reaction Si2H6* → 2 SiH3* on Si-terminated C54-TiSi2(111) precovered with 4.4 CH3CH(CH3)O per nm², supercell area of 1.36 nm²
functional: harmonic transition-state theory on optB88-vdW//rev-vdW-DF2
remark: the same calculation in rev-vdW-DF2 missed its lab check on clean surfaces' barriers; the surface itself rearranges; the layer rearranges into a lower form than its reference; an adsorbed state may be short-lived; the layer has a lower arrangement that the search missed; counts from the reactant's rearranged layer; the top may be too high, as its layer is in a higher form than the reactant's; the search may have missed a lower arrangement of the layer; only an estimate, as no saddle converged
200 °C forward rate constant, log10(k/s⁻¹): -7.6
300 °C forward rate constant, log10(k/s⁻¹): -4.7
400 °C forward rate constant, log10(k/s⁻¹): -2.7

the aqueous reaction H3PO4 + Hf(OH)3(OHfF(OH)2) → P(O)(OH)2(OHfF(OH)2) + Hf(OH)4, undissociated molecules at 1 mol/L in pure water, no explicit solvent
functional: ωB97M-V/SMD//B3LYP-D4
remark: checked against only a few measurements
ΔG_rxn at 25 °C: -14.9 kJ mol⁻¹
Δ_rE (electronic): -9.1 kJ mol⁻¹